Calculations on In2PSb in Cm with GW (G0W0 from HSE06) yield a computed lowest direct bandgap of 0.578 eV.
With DFT (PBEsol), we obtain for Hg2Zn3S2Te3 in Imm2 (remark: without LO-TO splitting) a highest phonon wavenumber at q = 0 (without LO–TO splitting) of 267 cm-1.